Calculated properties

[MN15] InGaSSe (space group Cm), -2.25% biaxial strain in the (001) plane, other dimensions held: calculated bandgap = 3.41 eV
[DD-r2SCANH] Ba2AuAlO4 (space group P4/mmm): calculated bandgap = 3.53 eV
[PBEsol+D3] Bi2InTe2Se2Cl (space group Cm, #8): calculated bandgap = 0.31 eV
[HISS+SOC] Cs2NaRhCl6 (cesium sodium rhodium chloride) (space group Fm-3m, #225): calculated bandgap = 3.88 eV
[LDA (VWN)] Sn3TeSe5 (space group R3), +0.75% biaxial strain in the (0001) plane: calculated bandgap = 0.18 eV
[r2SCAN-L] YFCl2 (space group C2/c): calculated bandgap = 4.94 eV
[rSCAN] TaNb3Mo4 (space group Pmmm): calculated bandgap = 0.00 eV
[revTPSS] Mg6S5 (magnesium sulfide) (space group C2/m, #12): calculated bandgap = 1.27 eV